DFT results

compound, system, theory, remark, "formation energy of the most stable site plus percolation barrier for migration, charge +1 [eV]"
a-InGaZnO4:H_i, "EF at CBM, ½H2 as reference state, 168-atom structure no. 6", HISS, "a learned potential made the glass; the activation energy is too high, to judge by measurements", 0.68